H-passivated Si(110) with a single H bonded to every outermost Si atom, reaction Si-H* + SiH3Cl → Si-SiH3* + HCl, A = 1.25 nm² per cell / optB88-vdW//r²SCAN+rVV10 (remark: r2SCAN+rVV10 missed its lab check on barriers) / reaction barrier from the adsorbed state: 2.22 eV / E<sub>TS</sub> relative to the separated reactants: 1.93 eV
a-InGaZnO (In:Ga:Zn = 2:3:1), O atom (bonded to 1 In, 1 Ga and 2 Zn; 3.41 Å from the defect) at an O vacancy (charge +2; the missing O was bonded to 1 In, 1 Ga and 1 Zn; nearest metals In at 2.8 Å, Zn at 2.9 Å, Ga at 3.1 Å, In at 3.3 Å and Ga at 3.5 Å) / r2SCAN (remark: not checked against measurements; a learned potential made the glass; includes a lasting rearrangement of the glass; without the cell's charged background, about 0.2 eV higher per unit of positive charge; with the core hole its sign may differ) / O 1s BE shift (initial state only) vs. mean O BE of the defect-free film: 0.41 eV / O 1s BE shift (initial state only, same atom, defective minus pristine): 0.26 eV
an antiparallel bilayer of BN in Ab Ac stacking, sites lettered from the bottom, anions in capitals / rev-vdW-DF2 (remark: not checked against measurements; sensitive to the choice of valence shells) / energy relative to Ab Ba stacking: 23.02 meV per unit cell / perpendicular distance between facing atomic planes of neighbouring layers: 3.532 Å
a free-standing (100) film of 9 cation layers cut from anatase (I41/amd) TiO2, bare / r²SCAN+rVV10 (remark: this method missed its lab check) / deviation of the cation interplanar spacing d_1,2 from its bulk value (planes indexed from the surface, averaged over the two film surfaces): -13.2 % / deviation of the cation interplanar spacing d_2,3 from its bulk value (planes indexed from the surface, averaged over the two film surfaces): 9.8 % / deviation of the cation interplanar spacing d_3,4 from its bulk value (planes indexed from the surface, averaged over the two film surfaces): -4.8 % / deviation of the cation interplanar spacing d_4,5 from its bulk value (planes indexed from the surface, averaged over the two film surfaces): 1.6 %
SiH<sub>3</sub>F_ads → SiH<sub>3</sub>_ads + F_ads on silicon-terminated TaSi<sub>2</sub>(10-12) / optB88-vdW//rev-vdW-DF2 (remark: the same calculation in rev-vdW-DF2 missed its lab check) / transition-state energy relative to the adsorbed reactant: 0.54 eV / apparent activation barrier, referenced to the gas-phase reactant: -0.28 eV
TiO<sub>2</sub> in the rutile structure with Al on 2 of the Ti sites and 1 O site left vacant in 8 formula units, most stable configuration found, (110)-oriented film, -2% in-plane biaxial strain, Cm symmetry, axes of the ideal rutile cell, a ≤ b / PBEsol (remark: not checked against measurements) / cell parameter a: 4.543 Å / b-axis length: 4.543 Å / cell parameter along the c axis: 2.889 Å / cell volume per formula unit: 29.74 Å³ / largest departure of a unit-cell angle from 90°: 4.0 deg
Cu (Fm-3m), (210) surface, 16.0 Å slab, relaxed in the 1×1 cell, cut between atomic planes 0.80 Å apart, for the Cu atom 0.68 Å below the outermost atom / r2SCAN / outward relaxation relative to the bulk-terminated position: -0.01 Å / magnitude of the lateral shift from the unrelaxed bulk position: 0.00 Å / partial charge from Bader analysis: -0.02 e / nearest-neighbour Cu-Cu distance: 2.482 Å
metathesis reaction Rh(CH<sub>2</sub>CHCH<sub>2</sub>)<sub>3</sub> + SiH<sub>2</sub>Cl<sub>2</sub> → RhH(CH<sub>2</sub>CHCH<sub>2</sub>)<sub>2</sub> + SiHCl<sub>2</sub>CH<sub>2</sub>CHCH<sub>2</sub> in the gas phase / PBE0-D3(BJ)//ωB97X-D3(BJ) (remark: not checked against measurements) / molar reaction enthalpy Δ<sub>r</sub>H at T = 298 K: 3.5 kJ mol⁻¹
gaseous NbI2, name: niobium diiodide / r²SCAN-D4//ωB97X-D3(BJ) (remark: not checked against measurements; probably a little low, as the bonds to iodine come out too short) / electron affinity (vertical): 1.76 eV / anion vertical detachment energy: 2.04 eV
decomposition of adsorbed Al(CH<sub>3</sub>)<sub>2</sub>BrCl to adsorbed Al(CH<sub>3</sub>)BrCl and adsorbed CH<sub>3</sub> on Al/Sc-terminated Al<sub>3</sub>Sc(111) / harmonic transition-state theory on RPBE//rev-vdW-DF2 (remark: only an estimate, as no saddle converged) / log₁₀ of the forward rate constant k<sub>f</sub> (s⁻¹) at 200 °C: 4.6 / log₁₀ of the forward rate constant k<sub>f</sub> (s⁻¹) at 300 °C: 5.8 / log₁₀ of the forward rate constant k<sub>f</sub> (s⁻¹) at 400 °C: 6.7 / log10 of the reverse rate constant in s⁻¹ at 300 °C, per site at unit coverages: 5.2
(La, Ta) co-doped rutile TiO<sub>2</sub> with 1 La and 1 Ta on Ti sites in 16 formula units, space group P1, lowest-energy configuration sampled, fully relaxed at zero pressure, a ≤ b in the parent rutile frame / LDA (remark: the same calculation in r2SCAN+rVV10 missed its lab check; the rutile cell is partly reconstructed; the rutile cell can't hold a distortion that may lower it; the cell is polar, so this may be a frozen ferroelectric's response; undoped rutile TiO2 comes out much too soft) / wavenumber of the soft transverse optical phonon polarised along a: 146 1/cm / polar soft-mode frequency ω<sub>SM</sub> along b: 106 1/cm / frequency of the soft mode polarized along c: 69 1/cm / Δε<sub>soft</sub>/ε<sub>ion</sub> along a: 0.11 / soft-mode fraction of the ionic dielectric constant along b: 0.14 / fraction of the c-axis ionic permittivity due to the soft mode: 0.18
amorphous SiBCN (hydrogen content 8 at.%, cell composition Si<sub>28</sub>B<sub>24</sub>N<sub>54</sub>C<sub>8</sub>H<sub>10</sub>), one CO2 molecule, one amorphous cell, at the diffusion path's bottleneck, nearest atom 2.43 Å from its center in the gas-free matrix, minimum penetrant–matrix distance O–H 1.92 Å / PBE0-D3(BJ) on r²SCAN+rVV10 geometries (remark: not checked against measurements; the glass is a bond-switching model; for the intact gas, which may also react with the glass; the gas reacts beyond the saddle) / E<sub>a</sub> for permeation (highest transition state on the easiest route through the glass vs. the free gas): 0.57 eV / E<sub>TS</sub> − E<sub>min</sub> for diffusion (TS: highest point of the easiest path through the glass, min: lowest-energy site): 1.14 eV
a-Al<sub>2</sub>O<sub>3</sub> slab with 7.2 surface OH per nm², Mo(CO)6 adsorbed on a full inhibitor layer of HCOOH (bound by HCOOH + OH* → CHO2* + H2O; 4.5 per nm²), 1.11 nm² supercell, gas pressure 10 Pa / transition-state theory on ωB97M-V//r²SCAN+rVV10 (remark: not checked against measurements; one patch of a glass that a learned potential made; the slab has a lower form; with estimated vibrations) / log10(θ) at adsorption-desorption equilibrium for the intact molecule, 250 °C, reactions ignored: -7.1
a-InGaZnO (In:Ga:Zn = 1:1:2), Ga atom (bonded to 4 O; 3.53 Å from the defect) at interstitial H (charge -1; as H on metal; nearest metals Zn at 1.7 Å, In at 1.9 Å, Zn at 3.2 Å, Ga at 3.3 Å and Ga at 3.3 Å) / r2SCAN (remark: not checked against measurements; a learned potential made the glass; usually not the lowest form at this charge; without the cell's charged background, about 0.2 eV higher per unit of positive charge; with the core hole its sign may differ) / Ga 1s BE shift (initial state only) vs. mean Ga BE of the defect-free film: -0.09 eV / Ga 1s BE shift (initial state only, same atom, defective minus pristine): -0.13 eV
the gas-phase reaction Al(NEt2)3 → Al(NEt2)2 + NEt2 / ωB97M-V//PBE0-D3(BJ) (remark: not checked against measurements) / DH_298 (bond dissociation enthalpy): 396.6 kJ mol⁻¹ / Gibbs free energy change of the reaction at 298 K and 1 bar: 334 kJ mol⁻¹ / Gibbs free energy change of the reaction at 500 K and 1 bar: 290 kJ mol⁻¹ / Gibbs free energy change of the reaction at 700 K and 1 bar: 246 kJ mol⁻¹
pair of neutral He and Sn atoms in vacuum, lowest-lying state found, classical elastic scattering, repulsive part of the interaction, vs. relative kinetic energy / scalar-relativistic PBE0 (remark: not checked against measurements) / diffusion cross section at 100 eV: 1.78 Å² / diffusion cross section at 300 eV: 0.875 Å² / diffusion cross section at 1000 eV: 0.357 Å² / diffusion cross section at 3000 eV: 0.132 Å²
gas-phase dissociative electron attachment e⁻ + AlMe(SH) → Al(SH) + CH3⁻ / PBE0-D3(BJ)//ωB97X-D3(BJ) (remark: not checked against measurements) / 0 K thermochemical threshold energy: 1.89 eV
bare β-Si3N4(0001), gain peak (mostly the umbrella of CH3 bonded to C) in the infrared difference spectrum (after less before, reacting groups only, field normal to the surface, 20 cm-1 line width) of the step Hf(NEtMe)4 → Hf(NEtMe)3* + NEtMe*, 1.5 nm² cell / r²SCAN+rVV10 (remark: not checked against measurements; the product may have lower forms) / integrated absorption intensity A gained per cell, as for one IR line of equal height: 28 km/mol
Be-doped tetragonal (P42/nmc) HfO<sub>2</sub> with Be on 3.12% of cation sites and compensating vacancies on 1.56% of O sites, on a (001) polar-phase template at -2% epitaxial strain, in its own energetically favored orientation, one Hf<sub>31</sub>BeO<sub>63</sub> quasirandom configuration / r²SCAN+rVV10 (remark: not checked against measurements; the tetragonal cell is distorted, and is tetragonal only on average) / average ion-clamped dielectric constant ε<sub>∞</sub>: 4.68
amorphous InGaZnO4, In atom (with a share of the trapped electrons; neighbours O at 2.11, 2.15, 2.18, 2.35 and 2.38 Å; nearest metal Zn at 2.71 Å; 1.97 Å from the defect) at an O vacancy (charge 0; the missing O was bonded to 3 In and 1 Zn; nearest metals Zn at 1.6 Å, In at 2.0 Å, In at 2.3 Å, In at 2.5 Å and Zn at 3.0 Å) / LAK ΔSCF on r²SCAN geometries (remark: not checked against measurements; a learned potential made the glass) / ΔBE(In 3d) relative to the In mean in the defect-free film: -0.48 eV
polar o-Hf<sub>0.5</sub>Zr<sub>0.5</sub>O<sub>2</sub> with 25% of the cations replaced by Ce, stress-free, Hf<sub>12</sub>Zr<sub>12</sub>Ce<sub>8</sub>O<sub>64</sub> SQS supercell, one configuration / r²SCAN+rVV10 / Ce effective coordination number: 6.8 / average first-shell bond length of Ce: 2.278 Å / Hf effective coordination number: 6.7 / average first-shell bond length of Hf: 2.139 Å / Zr effective coordination number: 6.7 / average first-shell bond length of Zr: 2.155 Å
magnesium monoxide, F<sub>i</sub> migration, path: the lowest for long-range travel, charge +1 / DD-r²SCAN (remark: not checked against measurements) / barrier height for migration: 2.57 eV / migration volume ΔV<sub>m</sub> = ∂E<sub>m</sub>/∂P: 1.5 Å³ / minimum ∂E<sub>m</sub>/∂ε<sub>biax</sub> over orientations, (001) plane, tensile strain positive: -162 meV/% / strain derivative of the migration barrier for biaxial strain in the (001) plane (tensile positive), maximum over orientations: 45 meV/% / (∂E<sub>m</sub>/∂ε)_min over orientations, uniaxial stress along [110], tension positive: -113 meV/% / highest change in migration barrier per unit tensile strain over all orientations, uniaxial stress along [110]: 21 meV/%
2H-MoSe<sub>2</sub> (space group P63/mmc) with V replacing 2% of the Mo atoms (3.2×10²⁰ cm⁻³), bulk layered material, ordered neutral dopants, lattice constants fixed at pristine r2SCAN+rVV10 values, SOC neglected / LAK on r²SCAN+rVV10 geometries (remark: not checked against measurements) / rigid-band Fermi energy measured downward from the valence band edge of the dopant-free host at matched hole density: 0.182 eV / density of states at the Fermi energy for a rigid-band model of the pristine host with equal hole density: 2.7e+21 per eV per cm³
the gas-phase reaction TaBr → Ta + Br / a collision-limit estimate on PBE0-D3(BJ) (remark: not checked against measurements; spin-orbit coupling is treated only roughly; a ground state's spin is unsure) / upper-limit estimate of log10(k<sub>∞</sub> / s⁻¹) at T = 200 °C: -23.5 / upper-limit estimate of log10(k<sub>∞</sub> / s⁻¹) at T = 300 °C: -16.9 / upper-limit estimate of log10(k<sub>∞</sub> / s⁻¹) at T = 400 °C: -12.2
the reaction SiH2CH3* → SiHCH3* + H* on Si-terminated NbSi2(10-12) / harmonic transition-state theory on optB88-vdW//rev-vdW-DF2 (remark: the same calculation in rev-vdW-DF2 missed its lab check on barriers; further bonds break past the saddle) / log₁₀ of the forward rate constant k<sub>f</sub> (s⁻¹) at 200 °C: 12.7 / log₁₀ of the forward rate constant k<sub>f</sub> (s⁻¹) at 300 °C: 12.8 / log₁₀ of the forward rate constant k<sub>f</sub> (s⁻¹) at 400 °C: 12.9 / log10 of the reverse rate constant in s⁻¹ at 300 °C, per site at unit coverages: 9.4
LaCu2Si2 (I4/mmm), r2SCAN structure / HSE06 / average Fermi velocity: 9.23 ×10⁵ m/s
gas-phase reaction SiMe2Cl2 + NH3 → SiMeCl2(NH2) + CH4 / PBE0-D3(BJ) / ΔH(298 K) of reaction: -54.4 kJ mol⁻¹ / molar reaction entropy Δ_rS_m at 298 K and 1 bar: 3 J/(mol K)
wurtzite AlN with B on 16.7% of the cation sites, (0001) film at 0% biaxial strain, one quasi-random Al40B8N48 cell, uniform polarization reversal through the layered hexagonal structure / r2SCAN (remark: the same calculation in r2SCAN+rVV10 missed its lab check; real films switch at far lower fields) / intrinsic coercive field from the maximum slope of the switching path, forward: 37.8 MV/cm / intrinsic coercive field for backward switching, from the steepest slope of the energy path: 36.9 MV/cm
Al3V (I4/mmm), jump of one host Al atom into a neighboring Al vacancy, 2.78 Å jump with fractional vector -0.5, 0, -0.25, from the 2b Al site to the 4d Al site, D022 structure / r²SCAN + a wind-force scattering model (remark: this method missed its lab check; the scattering model may not suit this case; may be far off, as the crystal has few carriers; the calculated sign isn't robust; its sign is often wrong in transition metals) / electron-wind coefficient K = Z*<sub>wind</sub> ρ for current along the jump (negative for a push along the electron flow): -36 uOhm cm / electron-wind coefficient K = Z*<sub>wind</sub> ρ for current along c (negative for a push along the electron flow): -41 uOhm cm / electron-wind coefficient K, wind effective charge times resistivity, for current perpendicular to c (negative for a force along the electron flow): -29 uOhm cm
hydrogenated amorphous silicon carbonitride (SiCN:H) with 39% H (modelled as Si36N22C28H54), reaction Si-N + HCl → Si-Cl + H-N of one molecule with one Si-N bond, mean over 3 typical bonds / r²SCAN+rVV10 (remark: this method missed its lab check on reaction energies; the glass is a bond-switching model; many such bonds gave no path) / overall reaction energy from the free gas molecule and guest-free glass to the product (negative if downhill): -0.59 eV
reaction WF<sub>6</sub>(gas) + 5 SiH<sub>3</sub>N(CH<sub>3</sub>)<sub>2</sub>(gas) ⟶ WSi<sub>2</sub>(solid) + 5 HN(CH<sub>3</sub>)<sub>2</sub>(gas) + 3 SiF<sub>2</sub>(gas) + 5 H<sub>2</sub>(gas) / ωB97M(2) with measured sublimation enthalpies and rev-vdW-DF2's formation energy of the solid (remark: the same calculation in ωB97M-V missed its lab check) / ΔH_298K for the reaction: -0.74 eV
the gas-phase reaction [Hf(OH)4]2 → 2 Hf(OH)4 / a collision-limit estimate on PBE0-D3(BJ) (remark: not checked against measurements) / upper-limit estimate of log10(k<sub>∞</sub> / s⁻¹) at T = 200 °C: 6.4 / upper-limit estimate of log10(k<sub>∞</sub> / s⁻¹) at T = 300 °C: 9.0 / upper-limit estimate of log10(k<sub>∞</sub> / s⁻¹) at T = 400 °C: 10.9